HSE run on Ga3AlPt2Rh4Ir2Mn4 [Fmm2, No. 42] finished: net spin moment = 1.17 μB per atom
OFR2 run on C15 Cr2Ti, indium substituting for titanium (In_{Ti}), 1 out of 8 finished: substitution energy = 1.17 eV
MS-PBEl run on ordered K2.5Li0.5Sb [R-3m, No. 166], cadmium substituting for lithium (Cd_{Li}), 1 out of 4 (remark: doubtful: the moment doesn't fit the electron count, so bands are partly filled on this k-mesh) finished: total spin moment per cell = 0.750 μB, largest on-site spin moment = 0.038 μB
GGA-PBEsol run on Co5Ru3 [Pmm2, No. 25] finished: net spin moment = 0.78 μB per atom